DFT results

With ωB97M-V//r2SCAN+rVV10, we obtain for the reaction C8H18O3P* + H2 → OctPO3H2 + H* at a full inhibitor layer of octylphosphonic acid (bound by OctPO3H2 + NH2* → PC8H18O3* + NH3; 4.3 per nm²) on amorphous Si3N4 with 4.3 NH2 and 4.3 NH per nm² (1.16 nm² cell) (remark: r2SCAN+rVV10 missed its lab check on layers' densities and losses; its edge-sharing tetrahedra may be unusually reactive; one patch of a glass that a learned potential made; the slab has a lower form) a transition-state level, with the zero of energy at the separated reactants of 2.72 eV, a largest step barrier relative to a minimum on the path of 2.53 eV, an E(adsorbed products) − E(separated reactants) of 0.95 eV, an overall energy change of reaction from isolated reactants to isolated products of 3.38 eV and an energy cost of desorbing the volatile by-product of 2.42 eV. Calculations on the reaction Hf(MeCp)2Me2 → C14H19Hf* + H* (by C-H scission; Hf(MeCp)2Me2 = dimethylbis(methylcyclopentadienyl)hafnium) at a full inhibitor layer of acetic acid (bound by AcOH → C2H3O2* + ½ H2; 7.4 per nm²), less one molecule per cell, on bare W(110) slab (lateral cell area: 1.48 nm²) with rev-vdW-DF2//r2SCAN+rVV10 (remark: not checked against measurements) yield a transition-state level, with the zero of energy at the separated reactants of 2.36 eV and a ΔETS, inhibited minus uninhibited surface, each at its best site of 4.43 eV. With rev-vdW-DF2//r2SCAN+rVV10, we obtain for the reaction Si(OH)(OtBu)3 → Si(OtBu)3* + OH* (Si(OH)(OtBu)3 = tris(tert-butoxy)(hydroxy)silane) at a full inhibitor layer of butanethiol (bound by BuSH → C4H9S* + ½ H2; 5.9 per nm²) on bare Mo(110) slab (lateral cell area: 1.54 nm²) (remark: not checked against measurements; a structure isn't fully relaxed; a surface atom is drawn up, over an unknown barrier; from a constrained structure, not a true saddle) a transition-state level, with the zero of energy at the separated reactants of 8.81 eV, a surface reaction barrier starting from the adsorbed state of 9.37 eV and a ΔETS, inhibited minus uninhibited surface, each at its best site of 10.39 eV. Calculations on the reaction [C5H4N]* + Hf(NMe2)4 → NMe2* + [C5H4N]Hf(NMe2)3* (Hf(NMe2)4 = tetrakis(dimethylamido)hafnium) at a full inhibitor layer of pyridine (bound by pyridine → C5H4N* + ½ H2; 4.2 per nm²) on bare Pt(111) slab (lateral cell area: 1.67 nm²) with r2SCAN+rVV10 (remark: not checked against measurements; from a constrained structure, not a true saddle) yield a transition-state level, with the zero of energy at the separated reactants of 2.43 eV and a surface reaction barrier starting from the adsorbed state of 3.14 eV.